Simulation summary

When the point defect Zr(Sr) in ordered Ba0.5Sr0.125Ca0.375 [P4/mmm, tetragonal] (1 in 4) is calculated with DFT-HSE06, the ΔE_sub is 2.4 eV.
We ran SCAN+rVV10 on Ge substituting for Al (site 4 of 4) in InAl2P3 [P3m1] (1 in 16) (remark: doubtful: it includes the strain energy of another functional's geometry) and found that its ΔE_sub is 2.1 eV.
We ran DFT-r2SCAN on the point defect Zr(Cd) in wurtzite CdS [P63mc, hexagonal] (1 in 18) (remark: doubtful) and found that its ΔE_sub is 0.1 eV.
We ran DFT-r2SCAN on Te substituting for Sb in BaMg2Sb2 [C2/c] (1 in 16) (remark: doubtful: it includes the strain energy of another functional's geometry) and found that its ΔE_sub is 0.1 eV.
We ran DFT-PBEsol on Fe substituting for Ge in GeS2 [I-42d] (1 in 16) and found that its ΔE_sub is 1.3 eV.
We ran DFT (LDA) on In substituting for Ga in BaMnGa2Ge [P2/m] (1 in 12) (remark: doubtful: it includes the strain energy of another functional's geometry) and found that its ΔE_sub is 0.5 eV.
We ran PET-MAD-S 1.6 (machine-learned potential) on Zn substituting for In in Hf3Rh2In3 [P31m] (1 in 18) and found that its ΔE_sub is 0.2 eV.
When Zn substituting for In in In2CuMnS4 [I-42m] (1 in 8) is calculated with DFT-HSE06 (remark: doubtful: the cells may differ in a second way, such as a distortion that only some of them made, so their differences needn't come from the stated change), the ΔE_sub is -2.1 eV.
When the point defect Pd(Ag) in Sc4AgCu2Ga [R-3m, rhombohedral] (1 in 4) is calculated with DFT-HSE06, the ΔE_sub is -1.6 eV.
When the point defect Lu(Ca) in CaV2O5 [P21/m, monoclinic] (1 in 4) is calculated with DFT-PBEsol (remark: doubtful: it relaxed to a cell whose proportions differ from the given one's by over 8%), the ΔE_sub is -0.1 eV.
We ran vdW-DF-cx on the point defect Br(I) (site 2 of 2) in a sheet of Bi2STeI2 (1 in 12) (remark: doubtful: it includes the strain energy of another functional's geometry) and found that its ΔE_sub is -0.3 eV.
When the point defect La(Zr) in Rb2Ag2ZrS2Se2 [C2, monoclinic] (1 in 4) is calculated with DFT-HSE06 (remark: doubtful: it includes the strain energy of another functional's geometry), the ΔE_sub is 2.0 eV.